DFT results

With LAK on r2SCAN geometries, we obtain for a Zn atom (bonded to 4 O; 3.43 Å from the defect) at interstitial H (charge -1; as a hydroxyl; nearest metals Zn at 2.6 Å, Zn at 2.7 Å, In at 2.7 Å, In at 2.9 Å and Zn at 3.4 Å) in amorphous InGaZnO4 (remark: such values missed their lab check; a learned potential made the glass; it may ionize in a larger cell; metals trap two of the electrons, and in HSE06 such forms are almost never as stable as charge +1) a ⁶⁷Zn quadrupolar coupling constant C_Q of -22.1 MHz.

Calculations on a Zn atom (bonded to 4 O; to 5 O without the defect; 2.30 Å from the defect) at interstitial H (charge +1; as a hydroxyl; nearest metals Zn at 2.3 Å, Ga at 2.5 Å, Zn at 2.5 Å, In at 2.6 Å and Zn at 2.9 Å) in amorphous indium gallium zinc oxide with an atomic ratio of In:Ga:Zn = 1:1:4 with HSE06 on r2SCAN geometries (remark: such values missed their lab check; a learned potential made the glass; includes a lasting rearrangement of the glass) yield a ⁶⁷Zn quadrupolar coupling constant C_Q of 19.5 MHz.

Calculations on a Zn atom (bonded to 4 O; 3.64 Å from the defect) at interstitial H (charge +1; as a hydroxyl; nearest metals Ga at 2.4 Å, In at 2.4 Å, In at 2.7 Å, Zn at 2.8 Å and Zn at 3.0 Å) in amorphous In-Ga-Zn oxide (In:Ga:Zn = 2:1:2) with DFT (r2SCAN) (remark: such values missed their lab check; a learned potential made the glass) yield a ⁶⁷Zn quadrupolar coupling constant C_Q of -18.9 MHz and a quadrupolar asymmetry of 0.63.

With LAK on r2SCAN geometries, we obtain for a Zn atom (bonded to 5 O; 3.15 Å from the defect) at an O vacancy (charge 0; the missing O was bonded to 2 In and 2 Zn; nearest metals In at 1.8 Å, Zn at 2.0 Å, Zn at 2.1 Å, In at 2.4 Å and Zn at 3.2 Å) in amorphous indium gallium zinc oxide with an atomic ratio of In:Ga:Zn = 3:1:1 (remark: such values missed their lab check; a learned potential made the glass) a ⁶⁷Zn quadrupolar coupling constant C_Q of -25.5 MHz.

Calculations on a Zn atom (bonded to 4 O at 1.95 to 2.03 Å) in amorphous In-Zn oxide (In:Zn = 1:3) (defect-free, quenched sample 4) with HSE06 on r2SCAN geometries (remark: such values missed their lab check; a learned potential made the glass) yield a ⁶⁷Zn quadrupolar coupling constant C_Q of 24.5 MHz.